First-principles data

Compound & Symmetry & System & Method & Remark & Result \\
\hline
α-alumina & - & Co in an interstitial position, charge +1, spin 1, about S6 symmetry, nucleus: O with 4 Al at 1.88 to 2.03 Å and 1 Co at 2.05 Å, 2.05 Å from the atom with the most spin, mean of 6 alike & DFT-HSE06 & - & isotropic hyperfine parameter a for ¹⁷O -19.0 MHz; anisotropic ¹⁷O hyperfine coupling constant b (A∥ = a + 2b) -3.94 MHz; nuclear quadrupole coupling constant of ¹⁷O 1.74 MHz; EFG asymmetry parameter η 0.28; net spin within the atom's Voronoi cell 0.029 electrons; PAW-sphere s spin population of the atom 0.004 electrons \\
baddeleyite-type hafnium oxide & - & complex of a F atom occupying an O lattice site and a Si atom occupying a Hf lattice site, charge 0, spin 1/2, on the O site with 3 Hf at a mean 2.08 Å, about C1 symmetry, nucleus: O with 3 Hf at 2.08 to 2.18 Å, 2.44 Å from the atom with the most spin & r2SCAN on HSE06 geometries & in a test radical the isotropic part was over 25% off the all-electron value & isotropic hyperfine parameter a for ¹⁷O -67.4 MHz; anisotropic ¹⁷O hyperfine coupling constant b (A∥ = a + 2b) -6.64 MHz \\
HZO (HfZrO$_{4}$) & Pc & complex of an Al atom occupying a Zr lattice site and an Al atom occupying a Zr lattice site, polar orthorhombic phase, Hf and Zr in alternate (001) planes, charge -1, spin 1/2, about C1 symmetry, nucleus: O with 1 Al at 1.87 Å and 1 Hf at 2.21 Å, with the most spin & DD-PBE0 on HSE06 geometries & this charge is never the stable one & isotropic hyperfine parameter a for ¹⁷O -44.2 MHz; anisotropic ¹⁷O hyperfine coupling constant b (A∥ = a + 2b) -113 MHz; nuclear quadrupole coupling constant of ¹⁷O -12.0 MHz; net spin within the atom's Voronoi cell 0.730 electrons \\
monoclinic zirconia & - & S atom occupying an O lattice site, charge -1, spin 1/2, on the O site with 3 Zr at a mean 2.09 Å, about C1 symmetry, nucleus: O with 4 Zr at 2.14 to 2.23 Å, 2.17 Å from the atom with the most spin & DFT-HSE06 & - & isotropic hyperfine parameter a for ¹⁷O 1.86 MHz; anisotropic ¹⁷O hyperfine coupling constant b (A∥ = a + 2b) -2.52 MHz; nuclear quadrupole coupling constant of ¹⁷O -0.88 MHz; EFG asymmetry parameter η 0.57; net spin within the atom's Voronoi cell 0.035 electrons; p-orbital spin population in the atom's PAW sphere 0.001 electrons \\
MgO & Fm-3m & B on Mg's site next to Ga on Mg's site, charge +1, spin 1/2, about Cs symmetry, nucleus: O with 1 Ga at 1.96 Å and 4 Mg at 1.99 to 2.12 Å, 2.76 Å from the atom with the most spin, mean of 2 alike & DD-PBE0 on HSE06 geometries & this charge is never the stable one & isotropic hyperfine parameter a for ¹⁷O -44.5 MHz; anisotropic ¹⁷O hyperfine coupling constant b (A∥ = a + 2b) -4.66 MHz; nuclear quadrupole coupling constant of ¹⁷O -3.79 MHz; net spin within the atom's Voronoi cell 0.042 electrons \\
alpha-quartz SiO2 & P3221 & As on Si's site next to S on O's site, charge 0, spin 1/2, about C1 symmetry, nucleus: O with 1 Si at 1.62 Å and 1 As at 1.75 Å, 3.03 Å from the atom with the most spin & PBEsol on HSE06 geometries & - & isotropic hyperfine parameter a for ¹⁷O -24.1 MHz; anisotropic ¹⁷O hyperfine coupling constant b (A∥ = a + 2b) -2.65 MHz; nuclear quadrupole coupling constant of ¹⁷O -7.33 MHz; net spin within the atom's Voronoi cell 0.014 electrons \\